Simulation summary

HSE06+D3(BJ) predicts that InSe₂ [#12] has a mean atomic volume of 24.8 Å³/atom. HSE06 gives Ti substituting for Zr in Hf3Zr3In [P63/m] (1 in 12) an average DOS within approximately ±0.4 eV of the Fermi level of 0.697 states/eV per atom. HSE06 predicts that the neutral tungsten vacancy in NbWIr₂ [#47] (simulation box of 32 atoms) has an average DOS within approximately ±0.4 eV of the Fermi level of 0.574 states/eV per atom. HISS predicts that the (11-20) surface of K6AsBi [P-6m2] (11.9 Å film) has a calculated direct gap E_g,dir of 0.579 eV. TPSS gives a neutral sulfur-on-platinum antisite defect in PtS₂ [#227] (simulation box of 24 atoms) a calculated HOMO-LUMO energy gap ΔE_HL of 0.493 eV. PBEsol gives HfSi4Ge2C7 [Cm] a CBM effective mass of 0.44 m_e. r2SCAN gives CaBi₂SnO₆ [#146] an a-axis lattice constant of 5.890 Å and a cell length c of 14.80 Å. PBEsol+D3 gives Cd2Hg2ZnSe2S3 [Cm] (remark: doubtful: it includes the strain energy of another functional's geometry) a formation energy of -0.50 eV/atom. HSE12s gives the (101) surface of RhPdBi4 [P4/mmm] (15.4 Å film) an average DOS within approximately ±0.2 eV of the Fermi level of 0.486 states/eV per atom. r2SCAN gives neutral hydrogen in an interstitial position in V₄C₃ [#65] (simulation box of 28 atoms) a maximum atomic displacement in the host lattice of 0.024 Å. r2SCAN gives WFePt₂(100) surface [#139] (7.5 Å thick film) a work function φ of 5.02 eV. HSE06 predicts that silicon at the arsenic position in Rb₂KAs [#194] (1 out of 8) (remark: doubtful: it includes the strain energy of another functional's geometry) has a substitution energy of 3.07 eV. HSE06+D3(BJ) predicts that an atomically thin sheet of TaCoTe₂ [#14] (2L) has a calculated bandgap of 0.00 eV. rev-vdW-DF2 predicts that K2RuOsO2Cl8 [P-1] (remark: doubtful: it relaxed to a cell whose proportions differ from the given one's by over 8%) has a mean atomic volume of 21.9 Å³/atom. r2SCAN predicts that LaCo₂BP [#107] has an average DOS within approximately ±0.4 eV of the Fermi level of 0.566 states/eV per atom. PET-OMat-S+D3(BJ) (machine-learned potential) gives Ni substituting for Pt (7-fold site) in Nb4Pt5Sn5 [P1] (1 in 10) a substitution energy of 0.62 eV. HSEsol+SOC predicts that BaSrIrGa(112̄0) surface [#160] (4.3 Å thick film) (remark: doubtful) has an average DOS within approximately ±0.2 eV of the Fermi level of 0.559 states/eV per atom. r2SCAN predicts that a neutral C vacancy (site 1 of 2) in Zr4AlC3 [P63/mmc] (48-atom cell, from the pure elements) has a ΔE_f of 2.02 eV. PET-MAD-S 1.6 (machine-learned potential) predicts that Pd₄Ge [#65] has a wavenumber of the lowest-lying optical phonon at the Brillouin zone centre (negative if imaginary) of 94.24 cm⁻¹. vdW-DF-cx predicts that LaNi₂SnP [#129] (remark: doubtful: it includes the strain energy of another functional's geometry) has a formation energy of -0.76 eV/atom. RS-DDH predicts that tantalum at the titanium position in SnB₂TiO₆ [#148] (1 out of 4) (remark: doubtful: the cells may differ in a second way, such as a distortion that only some of them made, so their differences needn't come from the stated change) has a calculated largest spacing between adjacent energy levels near the Fermi level of 2.642 eV. HSE06 predicts that Sr substituting for Ba in BaSi2 [R-3m] (1 in 8) has an average DOS within approximately ±0.4 eV of the Fermi level of 0.203 states/eV per atom. r2SCAN+rVV10 gives the (110) surface of Ti3Cu2Al4 [C2/m] (11.2 Å film) a surface energy σ of 2.27 J/m². HSE06 predicts that Sc₅ZrAu₄(110) surface [#123] (9.3 Å thick film) (remark: doubtful: it includes the strain energy of another functional's geometry) has a surface energy σ of 1.21 J/m².